ordered Si0.5Ge0.5 (space group F-43m, #216), Ge primary knock-on atom (PKA), 4-fold coordinated by Si, 144 atoms in the cell, 0 K, knock-on direction ≈3° from [110] and 33° from an outward bond vector, Ge atom 3.9 Å ahead and 0.2 Å off that line
functional: r²SCAN molecular dynamics
peak displacement of the struck atom (20.6 eV recoil): 3.40 Å
peak displacement of the struck atom (24.8 eV recoil): 5.06 Å
peak displacement of the struck atom (27.1 eV recoil): 4.91 Å
peak displacement of the struck atom (29.7 eV recoil): 4.89 Å

Si (space group Fd-3m, #227), Si primary knock-on atom (PKA), struck atom bonded to 4 Si, 144 atoms per cell, 0 K, momentum transfer along [-0.04 -0.73 1], 35° off the direction to a bonded atom, Si lying 3.8 Å downrange at a lateral offset of 0.6 Å
functional: r²SCAN molecular dynamics
peak displacement of the struck atom (6.91 eV recoil): 1.63 Å
peak displacement of the struck atom (8.29 eV recoil): 2.05 Å
peak displacement of the struck atom (9.95 eV recoil): 2.47 Å
peak displacement of the struck atom (11.9 eV recoil): 2.80 Å
peak displacement of the struck atom (14.3 eV recoil): 3.09 Å
peak displacement of the struck atom (17.2 eV recoil): 3.40 Å

N4Si3, Si primary knock-on atom (PKA), β-Si3N4 crystal structure, CN = 4 (N), 182-atom box at 0 K, knocked away from a bond partner at ca. 3° to their bond axis, 68° from a direct hit on a bonded neighbour, inclined 87° to c, N atom 4.8 Å downrange at a lateral offset of 1.4 Å
functional: r²SCAN molecular dynamics
peak displacement of the struck atom (35.7 eV recoil): 4.70 Å
peak displacement of the struck atom (39.1 eV recoil): 6.02 Å
peak displacement of the struck atom (42.8 eV recoil): 6.06 Å

HfO2, Hf primary knock-on atom (PKA), monoclinic baddeleyite structure, axes a < b < c, β = 99°, bonded to 7 O, 192-atom cell at 0 K, kicked about 3° off [100], 33° from pointing at a bonded neighbour, on a line that passes 1.1 Å from the O atom 1.7 Å ahead
functional: r²SCAN molecular dynamics
peak displacement of the struck atom (42.8 eV recoil): 3.44 Å

AlN (space group P63mc), recoiling N atom, wurtzite structure, bonded to 4 Al, 192-atom cell at 0 K, kicked along [0.19 0.81 -1 0.17], 14° from pointing at a bonded neighbour, on a line that passes 0.4 Å from the Al atom 1.8 Å ahead
functional: r²SCAN molecular dynamics
peak displacement of the struck atom (11.9 eV recoil): 0.78 Å
peak displacement of the struck atom (14.3 eV recoil): 0.83 Å
peak displacement of the struck atom (17.2 eV recoil): 0.84 Å
peak displacement of the struck atom (20.6 eV recoil): 1.00 Å
peak displacement of the struck atom (24.8 eV recoil): 1.26 Å
peak displacement of the struck atom (29.7 eV recoil): 1.62 Å

Ge (space group Fd-3m, #227), Ge primary knock-on atom (PKA), struck atom bonded to 4 Ge, 144 atoms per cell, 0 K, momentum transfer along [-0.04 -0.73 1], 35° off the direction to a bonded atom, Ge lying 4.0 Å downrange at a lateral offset of 0.6 Å
functional: r²SCAN molecular dynamics
peak displacement of the struck atom (6.91 eV recoil): 1.88 Å
peak displacement of the struck atom (8.29 eV recoil): 2.31 Å
peak displacement of the struck atom (9.95 eV recoil): 2.70 Å
peak displacement of the struck atom (11.9 eV recoil): 3.07 Å
peak displacement of the struck atom (14.3 eV recoil): 3.42 Å
peak displacement of the struck atom (17.2 eV recoil): 5.25 Å

SiC (space group P63mc), recoiling Si atom, 4H polytype, on one of the polytype's inequivalent sites, bonded to 4 C, 192-atom cell at 0 K, kicked along [0.71 0.07 -0.78 1], 22° from pointing at a bonded neighbour, on a line that passes 0.7 Å from the C atom 1.8 Å ahead
functional: r²SCAN molecular dynamics
peak displacement of the struck atom (11.9 eV recoil): 0.98 Å
peak displacement of the struck atom (17.2 eV recoil): 1.32 Å
peak displacement of the struck atom (20.6 eV recoil): 1.63 Å
peak displacement of the struck atom (24.8 eV recoil): 2.14 Å
peak displacement of the struck atom (29.7 eV recoil): 2.42 Å
peak displacement of the struck atom (35.7 eV recoil): 2.59 Å

GaN (space group P63mc), recoiling Ga atom, wurtzite structure, bonded to 4 N, 192-atom cell at 0 K, kicked about 3° off the line of one of its bonds, away from that neighbour, 67° from pointing at a bonded neighbour, 72° from the c axis, on a line that passes 1.3 Å from the Ga atom 4.3 Å ahead
functional: r²SCAN molecular dynamics
peak displacement of the struck atom (11.9 eV recoil): 2.18 Å
peak displacement of the struck atom (14.3 eV recoil): 2.43 Å
peak displacement of the struck atom (17.2 eV recoil): 2.71 Å
peak displacement of the struck atom (20.6 eV recoil): 3.00 Å
peak displacement of the struck atom (22.6 eV recoil): 3.17 Å
peak displacement of the struck atom (24.8 eV recoil): 4.19 Å

MgO (space group Fm-3m, #225), Mg primary knock-on atom (PKA), PKA bonded to 6 O, 184-atom supercell, T = 0 K, recoil about 3° off [111] and 52° from the direction to a bonded neighbor, impact parameter 0.2 Å with the O atom 3.6 Å ahead
functional: r²SCAN molecular dynamics
peak displacement of the struck atom (35.7 eV recoil): 2.55 Å
peak displacement of the struck atom (42.8 eV recoil): 2.70 Å
peak displacement of the struck atom (51.4 eV recoil): 2.89 Å
peak displacement of the struck atom (61.6 eV recoil): 3.11 Å
peak displacement of the struck atom (67.5 eV recoil): 3.23 Å
peak displacement of the struck atom (74 eV recoil): 3.35 Å

O2Si, O primary knock-on atom (PKA), alpha-quartz lattice, 180-atom simulation box at 0 K, [0.1 0.09 -0.19 1] recoil from a site 2-fold coordinated by Si, 54° off head-on with a bonded neighbor, Si atom 1.0 Å along and 1.3 Å off the launch line
functional: r²SCAN molecular dynamics
peak displacement of the struck atom (11.9 eV recoil): 1.73 Å
peak displacement of the struck atom (14.3 eV recoil): 2.13 Å
peak displacement of the struck atom (15.7 eV recoil): 3.49 Å
peak displacement of the struck atom (17.2 eV recoil): 3.44 Å

C (space group Fd-3m, #227), C primary knock-on atom (PKA), struck atom bonded to 4 C, 184 atoms per cell, 0 K, momentum transfer along [-0.04 -0.73 1], 35° off the direction to a bonded atom, C lying 2.5 Å downrange at a lateral offset of 0.4 Å
functional: r²SCAN molecular dynamics
peak displacement of the struck atom (11.9 eV recoil): 0.80 Å
peak displacement of the struck atom (17.2 eV recoil): 1.08 Å
peak displacement of the struck atom (20.6 eV recoil): 1.28 Å
peak displacement of the struck atom (24.8 eV recoil): 1.53 Å
peak displacement of the struck atom (27.1 eV recoil): 1.68 Å
peak displacement of the struck atom (29.7 eV recoil): 1.91 Å

GaAs (space group F-43m), recoiling As atom, bonded to 4 Ga, 144-atom cell at 0 K, kicked along [0.32 -0.48 1], 26° from pointing at a bonded neighbour, on a line that passes 1.1 Å from the Ga atom 2.2 Å ahead
functional: r²SCAN molecular dynamics
peak displacement of the struck atom (17.2 eV recoil): 2.81 Å

Al2O3, O primary knock-on atom (PKA), corundum, CN = 4 (Al), 190 atoms, 0 K, PKA direction [-0.57 1 -0.43 -0.25], 48° off a PKA-to-ligand vector, impact parameter b = 1.1 Å to O 4.5 Å ahead
functional: r²SCAN molecular dynamics
peak displacement of the struck atom (11.9 eV recoil): 1.24 Å
peak displacement of the struck atom (14.3 eV recoil): 1.40 Å
peak displacement of the struck atom (17.2 eV recoil): 1.58 Å
peak displacement of the struck atom (20.6 eV recoil): 1.81 Å
peak displacement of the struck atom (24.8 eV recoil): 2.20 Å
peak displacement of the struck atom (29.7 eV recoil): 3.33 Å